Computed values

Crystal, Space group, Method, ρ [g cm⁻³], Decomposition energy (negative if stable) [meV per atom], Energy of cohesion [eV/atom], Fermi-level density of states [per eV per atom]
Pd₃Zr, I4/mmm, r2SCAN meta-GGA, 10.58, 56, 5.29, 0.33